Calculated properties

According to DFT-r2SCAN, Cs5AuSn4 [P-1] has a mass per unit volume of 4.50 g/cm³, an energy relative to competing phases of 27 meV atom⁻¹ and a cohesive energy (E_coh) of 2.37 eV per atom. At the r²SCAN+rVV10 level, orthorhombic LiBi2CuS4 [Cmcm] shows a mass per unit volume of 5.82 g/cm³ and a cohesive energy (E_coh) of 3.43 eV per atom. According to DFT-PBEsol, LiAgNi2F6 [Immm] has a mass per unit volume of 5.20 g/cm³. According to r²SCAN+U, Mn2OCl2 [I-4m2] has a mass per unit volume of 3.12 g/cm³ and an energy relative to competing phases of 90 meV atom⁻¹. According to DFT-r2SCAN, KCr5Te6Se2 [C2/m] has a mass per unit volume of 5.55 g/cm³, an energy relative to competing phases of -10 meV atom⁻¹ and a cohesive energy (E_coh) of 3.32 eV per atom. According to DFT-r2SCAN, monoclinic KSbSe2 [Cc] has a mass per unit volume of 3.28 g/cm³ and a cohesive energy (E_coh) of 2.87 eV per atom. At the r²SCAN+U level, monoclinic lithium iron silicate [P21/c] shows a mass per unit volume of 3.22 g/cm³ and an energy relative to competing phases of -23 meV atom⁻¹. According to r²SCAN+rVV10, orthorhombic Cs2Rb5Tl2Br9 [Amm2] has a mass per unit volume of 3.76 g/cm³, an energy relative to competing phases of 80 meV atom⁻¹ and a cohesive energy (E_coh) of 3.01 eV per atom. At the DFT-PBE level, CsMnAs [P4/nmm] shows a mass per unit volume of 3.85 g/cm³, an energy relative to competing phases of -41 meV atom⁻¹, a cohesive energy (E_coh) of 2.88 eV per atom and a Fermi-level density of states of 0.45 per eV per atom. At the DFT-PBE level, tetragonal Cs4AgBi [I41/amd] shows a mass per unit volume of 3.58 g/cm³, an energy relative to competing phases of 21 meV atom⁻¹ and a cohesive energy (E_coh) of 1.53 eV per atom. According to DFT-r2SCAN, tetragonal YU4N5 [P4/nmm] (spin-restricted) has a mass per unit volume of 12.97 g/cm³, a cohesive energy (E_coh) of 6.47 eV per atom and a Fermi-level density of states of 2.162 per eV per atom. At the DFT-r2SCAN level, hexagonal CrRuAs [P-62m] shows a mass per unit volume of 8.56 g/cm³, an energy relative to competing phases of 0 meV atom⁻¹, a cohesive energy (E_coh) of 4.49 eV per atom and a Fermi-level density of states of 0.44 per eV per atom.